Within r²SCAN, the W_In–N_O complex in bixbyite In₂O₃ (defect charge +2, In site with CN = 6, host d(In–O) = 2.13–2.23 Å) (remark: such values missed their lab check, which had only other elements) is found to have an initial-state ΔBE(In 3d) vs. defect-free crystal (single atom at r = 2.8 Å from defect center) of 0.84 eV, an initial-state In 3d BE shift vs. pristine bulk (one atom at 3.0 Å from the defect center, lower-valued of 2 distinct environments there) of 0.62 eV, an In 3d BE shift vs. defect-free bulk in the initial-state approximation (single atom 3.0 Å from the defect centre, higher-valued of 2 environments at this distance) of 0.69 eV, an initial-state ΔBE(In 3d) vs. defect-free crystal (single atom at r = 3.7 Å from defect center) of 0.87 eV, an initial-state ΔBE(In 3d) vs. defect-free crystal (single atom at r = 3.9 Å from defect center) of 0.77 eV and an initial-state ΔBE(In 3d) vs. defect-free crystal (single atom at r = 4.3 Å from defect center) of 0.82 eV.

Ti_Ga in CuAu-I ordered In₀.₅Ga₀.₅As (ordered model with indium and gallium on alternate (001) planes (actual alloy mostly disordered), defect charge +1) was studied in r²SCAN (remark: such values missed their lab check, which had only other elements; one k-point can split like atoms by about 0.3 eV), where its initial-state In 3d core-level shift (CLS) in binding energy vs. pristine bulk, mean over 8 atoms 4.2 Å from the defect centre equals 0.28 eV and its initial-state Ga 2p core-level shift (CLS) in binding energy vs. pristine bulk, mean over 4 atoms 4.2 Å from the defect centre equals 0.23 eV.